Simulation summary

When C substituting for P in Cu3PSe4 [Pmn21] (1 in 4) is calculated with DFT (LDA) (remark: doubtful: it includes the strain energy of another functional's geometry), the substitution energy is 2.61 eV.
We ran hybrid DFT (HSE06) on rhombohedral intermetallic Ti₂VMo₂(0001) [#166] (4.5 Å film) and found that its computed band gap is 0.00 eV.
When tetragonal intermetallic Rh₄PtGa₅(110) [#123] (8.3 Å film) is calculated with DFT (LDA), the work function is 4.95 eV.
We ran hybrid DFT (HSE06) on monoclinic Cu₄Cd₂Ge₂SeSTe₆ [#8] and found that its density is 5.787 g/cm³, its mean distance to the nearest neighbour is 2.484 Å, its lattice constant a is 11.72 Å, its lattice constant b is 8.605 Å, its lattice constant c is 8.545 Å and its β of the conventional cell is 90.99 °.